DFT results

At the PBEsol level, a (001)-oriented ScGeO surface (P4/nmm) shows an E_surf of 1.19 J/m2.
According to r²SCAN, ZnGa2GeN4 (Pmc21) has an enthalpy of formation of -0.49 eV atom⁻¹.
According to r²SCAN, Ba₄Pb₃Ti₄Nb₄O₂₄ (P4̄3m) has a crystal density of 6.84 g cm⁻³, an energy relative to competing phases of 49 meV/atom, an E_coh per atom of 6.22 eV atom⁻¹ and a D(EF) of 0.20 per eV per atom.
At the r2SCAN+rVV10 level, glaserite-type K₁.₅Na₀.₅MoO₄ (P3̄m1) shows a calculated electronic band gap of 4.93 eV.
At the r²SCAN level, CaPdCu₃Bi (R3m) shows an enthalpy of formation of -0.27 eV atom⁻¹.
According to r²SCAN, Sr₂Hf₇O₁₆ (R3̄) has an enthalpy of formation of -3.74 eV atom⁻¹.
At the derived from displacements and Berry phases for the dielectric response (r2SCAN) level, Cr₄Ti₅GeO₁₈ (P1) shows a wavenumber of the lowest infrared-active vibration of 142 cm-1.
At the r²SCAN level, a (311)-oriented NiBeP surface (F4̄3m) (treated as non-magnetic) shows an E_surf of 1.53 J/m2.
According to r²SCAN, ordered TiSe₀.₅S₁.₅ (P3̄m1) has a shear modulus of elasticity of 21 GPa and an E of 52 GPa.
At the Boltzmann equation in PET-OMat, on a structure that the potential relaxed and DFT didn't level, YVB₂O₆ (R3̄) (temperature: 300, grain: 50) shows a Tr(κL)/3 at 300 K (BTE, ML interatomic potential) of 8.14 W m-1 K-1, a lattice thermal conductivity (LTC) along the highest-LTC direction, MLFF-based BTE, 300 K of 8.15 W m-1 K-1, a phonon thermal conductivity κph in the direction where it is lowest, from the Boltzmann equation with an ML potential at 300 K of 8.11 W m-1 K-1, a highest-to-lowest directional ratio of lattice thermal conductivity κl at 300 K obtained by solving the BTE with a machine learning potential (MLP) of 1.00, an orientation-averaged phonon thermal conductivity at 300 K excluding phonon-isotope scattering (BTE with MLIP force constants) of 8.21 W m-1 K-1 and a phonon ⟨Γ/ω⟩ at 300 K (MLIP, BTE) of 1.63 %.
According to r2SCAN+rVV10, AgCd₂InS₄ (I4̄) has a net magnetic moment μ of 0.00 Bohr magnetons per atom.
According to r²SCAN, Sc₂SnS₅ (C2/m) has a bulk modulus B0 of 47 GPa.
At the r²SCAN level, Fe₃Ni (Cmmm) shows a cell volume per atom of 11.5 Å³ per atom.
At the Boltzmann equation in r2SCAN+rVV10 level, Cs₂Cd₂Te₃ (C2/c) (temperature: 300) shows a directionally averaged lattice thermal conductivity κL at 300 K from the r2SCAN phonon BTE of 0.42 W m-1 K-1, a minimum principal component of κph(300 K) from the BTE at the r²SCAN level of 0.35 W m-1 K-1, an anisotropy factor κ_lat(max)/κ_lat(min) at T = 300 K from the BTE with the r2SCAN meta-GGA of 1.34, a mode-averaged phonon linewidth normalized by frequency at 300 K in r2SCAN with van der Waals corrections of 3.8 % and a relative coherence contribution to the lattice thermal conductivity at 300 K (dispersion-corrected r2SCAN) of 32 %.
According to r2SCAN with the gap of HSE06, with independent particles, γ-bismuth triborate (P2₁/c) has a largest principal value of the long-wavelength refractive index n∞ of 1.99 and a Wemple–DiDomenico oscillator energy of 10.0 eV.
At the r2SCAN+rVV10 level, ZnIn₂GeN₄ (Pc) (temperature: 300, grain: 20) shows a lattice thermal conductivity along the most conductive direction at 300 K (BTE, r2SCAN) of 40.92 W m-1 K-1, a Tr(κL)/3 of the isotopically pure material at 300 K (BTE, r2SCAN functional) of 38.02 W m-1 K-1, a four-phonon contribution to the total scattering rate of heat-carrying phonons at 300 K (BTE, r2SCAN) of 4.0 %, a thermal-conductivity-weighted median phonon mean free path at 300 K from r2SCAN BTE calculations of 298.7 nm, a BTE-calculated LTC along the a axis at 300 K using r2SCAN of 36.59 W m-1 K-1 and a κph(300 K) parallel to b from the Peierls–Boltzmann equation at the r²SCAN level of 32.05 W m-1 K-1.
According to Boltzmann equation in the hybrid HSE06, MgGa₂GeN₄ (Pmn2₁) (temperature: 300) has an average κL at 300 K (HSE06, BTE) of 95.21 W m-1 K-1, a lattice thermal conductivity along the least conductive direction at 300 K (BTE, HSE06) of 90.59 W m-1 K-1, a κL anisotropy (max/min) at 300 K from the HSE06 phonon BTE of 1.09, a mean relative phonon linewidth at 300 K (BTE, HSE06) of 0.43 % and a relative coherence contribution to the lattice thermal conductivity at 300 K (BTE, HSE06) of 0.17 %.
At the PBEsol level, ordered AcMg₀.₅Cd₁.₅Al₂ (P4̄m2) shows a cell volume per atom of 23.7 Å³ per atom.
According to r²SCAN, Fe₂Pd (P4/mmm) has a net magnetic moment μ of 2.10 Bohr magnetons per atom.
According to r2SCAN+U, Cs2FeO4 (Pnma) has a crystal density of 4.36 g cm⁻³ and an energy relative to competing phases of 45 meV/atom.
According to Boltzmann equation in r2SCAN+rVV10, ordered MgZnNI₀.₅Br₀.₅ (Pbca) (temperature: 300) has a mode-averaged phonon linewidth normalized by frequency at 300 K in r2SCAN with van der Waals corrections of 9.3 %.
According to PBEsol, HfTaHgC (R3m) has a crystal density of 14.99 g cm⁻³, an energy relative to competing phases of 56 meV/atom and a D(EF) of 0.59 per eV per atom.
At the r2SCAN+rVV10 level, Ti₂₃MoN₂₅Br₁₂F₁₁ (Pmm2) shows a crystal density of 3.88 g cm⁻³, an energy relative to competing phases of 71 meV/atom and an E_coh per atom of 5.66 eV atom⁻¹.
At the DD-r2SCANH with spin-orbit coupling level, SrIn₂Se₂S₂ (F222) shows an excess of the smallest direct bandgap over the fundamental bandgap at the DD-r2SCANH level of 0.08 eV.